First-principles data

We ran r²SCAN+rVV10 with HSE06 band edges on ML Bi2Se3 contacted by W(110) (remark: the sheet didn't stay whole; this method failed a lab check: a barrier's change between two contacts, against spectra) and found that its p-SBH is 1.344 eV.
We ran r²SCAN with HSE06 band edges on a-ZrO2 with a crystalline NbZrC2 overlayer, interfacial oxygen 4.5 nm⁻² (remark: a learned potential made the glass; doubtful) and found that its p-SBH is 4.241 eV.
When crystalline Cu3Pt on amorphous HfO2 with 4.5 O/nm² between them is calculated with r²SCAN with HSE06 band edges (remark: a learned potential made the glass; doubtful), the p-SBH is 2.052 eV.
We ran r²SCAN with HSE06 band edges on a-ZrO2 with a crystalline ZrC overlayer, interfacial oxygen 4.5 nm⁻² (remark: a learned potential made the glass; doubtful) and found that its p-SBH is 4.398 eV.
When a-Al2O3 with a Zr3Co overlayer is calculated with r²SCAN with HSE06 band edges (remark: a learned potential made the glass; doubtful), the p-SBH is 4.714 eV.
When monolayer PbI2 on Pt(110) is calculated with r²SCAN+rVV10 with HSE06 band edges (remark: the sheet didn't stay whole; this method failed a lab check: a barrier's change between two contacts, against spectra), the p-SBH is 1.743 eV.
When the 4H-SiC–a-Al0.5Si0.5O1.5N0.17 interface is calculated with r²SCAN with hybrid band edges (remark: a learned potential made the glass), the valence band offset (barrier for holes from the semiconductor into the insulator) is 2.636 eV.
We ran r²SCAN with HSE06 band edges on CrTa on amorphous ZrO2 (remark: a learned potential made the glass; doubtful) and found that its p-SBH is 3.938 eV.
We ran r²SCAN with HSE06 band edges on a-Al2O3 with a Ti3Pt overlayer (remark: a learned potential made the glass; doubtful) and found that its p-SBH is 4.564 eV.
When amorphous Al2Be2O5 on 4H-SiC is calculated with r²SCAN with hybrid band edges (remark: a learned potential made the glass), the valence band offset (barrier for holes from the semiconductor into the insulator) is 3.079 eV.
When a-ZrO2 with a crystalline Ir3Hf overlayer, interfacial oxygen 4.5 nm⁻² is calculated with r²SCAN with HSE06 band edges (remark: a learned potential made the glass; doubtful), the p-SBH is 3.157 eV.
We ran r²SCAN with hybrid band edges on amorphous Al0.9Sr0.1O0.88N0.38 on GaN (remark: a learned potential made the glass) and found that its valence band offset (barrier for holes from the semiconductor into the insulator) is -0.023 eV.